crystal  space group  system  method  remark  result
Ta3CSe3  -  point defect V_Ta^0 in a sheet, 28 atoms per supercell, pure elements as reference  r²SCAN+D3(BJ)  -  E_form 3.79 eV
SnGeSiO6  P312  (11-20) surface, 9.6 Å film  r²SCAN-L  -  CBM depth below vacuum 5.79 eV
ordered Ta0.5Nb0.5P (010)  Pc, monoclinic  14.1-Å-thick slab  r²SCAN  -  CBM depth below vacuum 3.95 eV
orthorhombic CuGeO3  Pmma, orthorhombic  point defect B_Ge, site fraction 1/8  LDA  not the ground state; doubtful: it includes the strain energy of another functional's geometry  substitution energy -0.90 eV
AgNCO  P2_1/m, monoclinic  -  HSE06+D3(BJ)  -  calculated maximum gap around the Fermi energy 3.333 eV; calculated highest occupied to lowest unoccupied eigenvalue gap 3.333 eV
ordered Ga0.375Al0.625Sb  R3m, rhombohedral  point defect V_Ga^0 (site 3 of 3), 48 atoms per supercell  r²SCAN  -  average outward movement of the atoms coordinating the defect site -0.250 Å; maximum change in position of a host atom 0.263 Å
BaSi6  Cmcm, orthorhombic  point defect B_i^0, 28 atoms per supercell  HSE  -  D(E) averaged from about 0.4 eV below to about 0.4 eV above EF 0.260 states/eV per atom
SrP4  P2_1/c, monoclinic  point defect P_i^0, 30 atoms per supercell  GGA-PBEsol  doubtful  net spin magnetization integrated over the cell 0.397 Bohr magnetons; largest on-site spin moment 0.043 Bohr magnetons
MgMnVP2O8F2  P-1  neutral P vacancy, 30-atom cell  r²SCAN  -  average outward movement of the atoms coordinating the defect site 0.220 Å; maximum change in position of a host atom 0.390 Å
Sr2GeO4  P2_1/c, monoclinic  -  DD-r²SCANH  -  calculated maximum gap around the Fermi energy 6.954 eV; calculated highest occupied to lowest unoccupied eigenvalue gap 6.954 eV
ScFeSi  P4/nmm, tetragonal  point defect Cu_Fe, site fraction 1/8  GGA-PBEsol  -  substitution energy 0.47 eV
Ge-III (100)  -  film thickness: 5.9 Å, termination: H  HSE  -  ionization potential 5.52 eV
Pd4In3  R-3  Al substituting for In, 1 in 12  r²SCAN+rVV10  doubtful: it includes the strain energy of another functional's geometry  substitution energy -0.55 eV
NiAu4Cu3Sn4  Pmmm  neutral Sn interstitial, 24-atom cell, from the pure elements  HSE  doubtful: it includes the strain energy of another functional's geometry  E_form 2.43 eV
Sr2Cu2SiGe3  Pm  -  HSE12s  -  D(E) averaged from about 0.4 eV below to about 0.4 eV above EF 0.265 states/eV per atom
Cu3FeS4  I-42m, tetragonal  -  r²SCAN  -  D(E) averaged from about 0.4 eV below to about 0.4 eV above EF 0.526 states/eV per atom; degree of spin polarisation around EF 46.66 %; largest on-site spin moment 3.357 Bohr magnetons
At2Br  -  sheet  HSE  doubtful: the cell may not be fully relaxed  CBM depth below vacuum 4.44 eV
KCuS  P6_3/mmc, hexagonal  point defect Cu_S^0, 24 atoms per supercell, pure elements as reference  LDA  doubtful: it includes the strain energy of another functional's geometry  E_form 4.53 eV
ordered Cd0.25Zn0.75S0.5Te0.5  P3m1, trigonal  -  r²SCAN  -  average electron effective mass 0.15 m0
In4GaB2As7  Imm2  neutral B vacancy, 28-atom cell, from the pure elements  GGA-PBEsol  -  E_form 0.02 eV
LiMnF4 (010)  P2_1/c, monoclinic  7.0-Å-thick slab  HSEsol  -  CBM depth below vacuum 5.13 eV
IrRhCoAl3  P4mm, tetragonal  -  PBEsol+SOC  -  net magnetization 0.04 Bohr magnetons per atom
FeCo4Ni8  C2/m  -  EAM (force field)  without LO-TO splitting  highest optical phonon frequency at Γ 309 cm^-1
Hf2ZrC2N  P-3m1, trigonal  -  r²SCAN+SOC  doubtful: it includes the strain energy of another functional's geometry  E_form -1.43 eV atom⁻¹